DFT results

| Crystal | Space group | Case | Method | Remark | Result |
|---|---|---|---|---|---|
| NiCu5 | No. 12 | (010) surface, 7.5 Å thick film | r²SCAN | doubtful | density of states within about 0.2 eV of the Fermi level 0.438 states/eV per atom |
| TaW3 | No. 166 | (0001) surface, 5.6 Å thick film | GGA-PBE | - | density of states within about 0.2 eV of the Fermi level 0.955 states/eV per atom |
| Ge3C | No. 156 | (11-20) surface, 9.0 Å thick film | GGA-PBEsol | - | density of states within about 0.2 eV of the Fermi level 0.191 states/eV per atom |
| Ti2ZrCN2 | I4mm | (110) surface, 4.4 Å film | GGA-PBEsol | - | density of states within about 0.2 eV of the Fermi level 0.459 states/eV per atom |
| GeSi3C3Sn | No. 156 | - | r²SCAN | - | density of states within about 0.2 eV of the Fermi level 0.147 states/eV per atom |
| L12 AuPd3 | No. 221 | - | GGA-PBEsol | - | density of states within about 0.2 eV of the Fermi level 1.256 states/eV per atom; mean Fermi velocity 2.962 10⁵ m/s |
| Zr3Cd | - | film, in (111) orientation,, thickness ≈ 8 Å | GGA-PBE | - | density of states within about 0.2 eV of the Fermi level 1.487 states/eV per atom |
| AlCu | No. 187 | (11-20) surface, 11.0 Å thick film | DFT-LDA | - | density of states within about 0.2 eV of the Fermi level 0.277 states/eV per atom |
| Ta2WS6 | Cm | sheet, 2 layers | vdW-DF-cx | - | density of states within about 0.2 eV of the Fermi level 0.542 states/eV per atom |
| PdNb2O3S3 | No. 8 | two-dimensional (2D) nanosheet, 2-layer slab | DFT-LDA | - | density of states within about 0.2 eV of the Fermi level 0.130 states/eV per atom |
| PdAg2 | No. 12 | (100) surface, 9.2 Å thick film | GGA-PBE | - | density of states within about 0.2 eV of the Fermi level 0.306 states/eV per atom |
| ordered In0.25Al0.75 | No. 194 | (0001) surface, 10.3 Å thick film | AM05 | doubtful | density of states within about 0.2 eV of the Fermi level 0.553 states/eV per atom |
| GaAlPSb | R3m | (11-20) surface, 6.3 Å film | GGA-PBEsol | doubtful | density of states within about 0.2 eV of the Fermi level 0.117 states/eV per atom |
| TiMoC | P3m1 | - | GGA-PBE | - | density of states within about 0.2 eV of the Fermi level 0.627 states/eV per atom; mean Fermi velocity 2.081 10⁵ m/s |
| C40 tantalum disilicide | - | (0001) surface, 6.6 Å thick film | revPBE | - | density of states within about 0.2 eV of the Fermi level 0.825 states/eV per atom |
| HfWTe8 | No. 89 | (110) surface, 14.0 Å thick film | GGA-PBE | - | density of states within about 0.2 eV of the Fermi level 0.347 states/eV per atom |